[ωB97M-V//ωB97X-D3(BJ)] splitting of Pt(CO)₂⁺ in vacuum into neutral Pt(CO) and the CO cation (remark: not checked against measurements; unsure, as CCSD(T) disagrees): fragmentation energy at 0 K = 7.48 eV
[PBEsol ΔSCF on r²SCAN+rVV10 geometries] clean NiAl(110) slab, surface Al atom (bonded to 6 Ni and 4 Al, and to Mg of the adsorbate; 0.1 Å below the adsorbate-free surface's top heavy atom) beside intact adsorbed MgCp2, surface concentration Γ = 1.08 nm⁻² (remark: its lab check passed, but had no case like this; partly dissociated, with a bond stretched by over 18%): Al 2p3/2 relative binding energy (substrate line set to zero) = -0.08 eV
[rev-vdW-DF2//r²SCAN+rVV10] hydroxylated α-cristobalite SiO₂(101) (4.9 OH/nm², single silanols), etch step (*O)2TiF2 + HF(g) + H2O(g) → (*O)TiF3 + *OH + H2O(g) (HF breaking the Ti-O back bond, with H2O as the proton's relay; once the site has reacted with 1 HF; Ti in place of the reacting Si atom; the site also has a dative bond to *OH), 1.63 nm² slab model (remark: not checked against measurements; other bonds change too): ΔE on going from isolated reactants to isolated products at the preferred site among those tested = -0.48 eV
[r²SCAN-D4//ωB97X-D3(BJ)] the gas-phase ligand exchange Rh(CH2CHCH2)3 + SiH2Cl2 → Rh(CH2CHCH2)2Cl + SiH2ClCH2CHCH2 (remark: not checked against measurements): ΔrH(298 K) = 43.0 kJ/mol
[scalar-relativistic ωB97M-V] an isolated pair of neutral Se and Os atoms, lowest electronic state found, relative to the separate atoms (remark: not checked against measurements; lacks spin-orbit coupling, which matters here): interaction potential at an internuclear distance of 1.8 Å = 0.380 eV, interaction potential at an internuclear distance of 2 Å = -2.688 eV
[r2SCAN] oxygen vacancy in amorphous In–Ga–Zn–O (In:Ga:Zn = 2:1:2), 161-atom supercell, sample 4 (remark: a learned potential made the glass; not checked against measurements; the RPA puts such levels lower in energy; corrected for the glass's own relaxation): +2/0 transition level depth below the conduction band edge, from the global-minimum site of each charge state = -0.48 eV
[HSE06 ΔSCF on r²SCAN geometries] ZrSiO4 [I41/amd], P on Si's site, charge +1, atom: Zr with 8 O at 2.12 to 2.36 Å, 3.0 Å from the defect (remark: such values missed their lab check, which had only other elements): EB(Zr 3d) − EB(Zr 3d, perfect crystal) = 0.46 eV
[scalar-relativistic Hartree-Fock] Ru–In pair (neutral atoms, isolated), lowest electronic state found, head-on collision, vs. center-of-mass energy (remark: not checked against measurements): apsis of the collision at 1 eV = 2.281 Å, apsis of the collision at 3 eV = 2.072 Å, apsis of the collision at 10 eV = 1.792 Å, apsis of the collision at 30 eV = 1.523 Å, apsis of the collision at 100 eV = 1.213 Å, apsis of the collision at 300 eV = 0.946 Å
[r²SCAN ΔSCF on HSE06 geometries] layer of (100)-oriented o-Hf₀.₅Zr₀.₅O₂ with an amorphous SiO₂ underlayer, O atom (bonded to 1 H at 0.96 Å, 1 Si at 1.67 Å and 1 Zr at 2.32 Å; bonded to the added H; 0.9 Å into the amorphous SiO2 from the interface) at interstitial H (charge +1; 1.4 Å into the amorphous SiO2 from the interface) in a stack (remark: atoms' shifts narrowly missed their lab check; one small model of the interface; the alloy is an ordered stand-in; includes this model's interface dipole): core-level O 1s binding-energy shift (relative to the mean line inside the orthorhombic Hf0.5Zr0.5O2 without the defect) = 2.99 eV
[optB88-vdW//r²SCAN+rVV10] amorphous TiO₂ with 4.1×10¹⁴ OH/cm², reaction O-H* + Ru(tmm)(CO)3 → O-Ru(CO)3(tmm·H)* (Ru(tmm)(CO)3 = tricarbonyl(trimethylenemethane)ruthenium) at a full inhibitor layer of acetylacetone (enol) (bound by Hacac + OH* → C5H7O2* + H2O; 2.0 per nm²), slab cell with a surface area of 1.46 nm² (remark: not checked against measurements; from a constrained structure, not a true saddle; one patch of a glass that a learned potential made): transition-state energy relative to the separated reactants = 0.38 eV, transition-state energy relative to the adsorbed state = 1.41 eV, shift of the transition-state energy by the inhibitor, inhibited less uninhibited surface, each at its best site = 0.28 eV
[r²SCAN-D4/SMD//B3LYP-D4] aqueous GeCl(OH)₂-OGeH₃ + H₂O₂ reaction (Ge–O cleaved, etchant O–O bond preserved, GeO₂ cluster model), extra explicit waters: 3, etchant: 1 M, mechanism: associative (remark: this method missed its lab check): free energy of the pre-reaction complex with respect to the isolated reactants at 25 °C = 9.9 kJ/mol, Gibbs free energy difference ΔG at 25 °C of transition state 1 (Ge-O formation accompanied by H transfer) with respect to the sum of the isolated reactants = 25.6 kJ/mol, relative Gibbs energy of intermediate 1 (adduct, 25 °C, separated reactants = 0) = 22.1 kJ/mol, ΔG of TS2 vs. separated reactants (H transfer, 25 °C) = 23.0 kJ/mol, relative Gibbs energy of the adduct INT2 (25 °C, separated reactants as zero) = 22.5 kJ/mol, TS3 free energy vs. free reactants (Ge-O bond rupture, 25 °C) = 43.1 kJ/mol
[RPBE] fluorite CoSi₂ Σ11 (113)[11̄0] STGB containing Ti substituted for Si, solute coverage 1.07 atoms/nm² (remark: not checked against measurements): segregation energy relative to the equivalent site in bulk CoSi₂ (negative if bound), most stable site = -0.51 eV